{"compound": "GaAl3Sc4O12", "space_group": "R3", "method": "SevenNet-l3i5 (machine-learned potential)", "remark": "doubtful: the cell and its end members may not have kept one structure", "energy of mixing from ScGaO3 and ScAlO3 in the R32 structure [meV/atom]": -0.080}
{"compound": "Sc4AlGa3O12", "space_group": "R3", "method": "SevenNet-l3i5 (machine-learned potential)", "remark": "doubtful: the cell and its end members may not have kept one structure", "energy of mixing from ScGaO3 and ScAlO3 in the R32 structure [meV/atom]": 0.033}